Simulation summary

rev-vdW-DF2 predicts that cyclo[CCCH2CH2CH(O)CCH2CH]* → cyclo[CCCH2CH2CH(O)CCHCH]* + H* on Ir(100) has a C-H bond length in the transition state (breaking bond) of 1.64 Å, a rigid-slab imaginary frequency at the first-order saddle point, given as a positive number of 819 cm⁻¹, a q_Bader(ads) at the TS of -0.91 e and a ZPE correction to the forward barrier of -0.17 eV.